Computed values

Task: estimate the r2SCAN result for YRuB [P-6m2].
Answer: mean interband ε″ (800–2500 nm) 41

Task: estimate the r2SCAN result for MnNiAl<sub>2</sub> [P4/mmm].
Answer: mean interband ε″ (800–2500 nm) 9.8

Task: estimate the r2SCAN result for Ni<sub>2</sub>AuIn [I-4m2].
Answer: mean interband ε″ (800–2500 nm) 37

Q: What does r2SCAN give for Ti<sub>4</sub>MoBi [C2/m]?
A: The mean interband ε″ (800–2500 nm) is 43.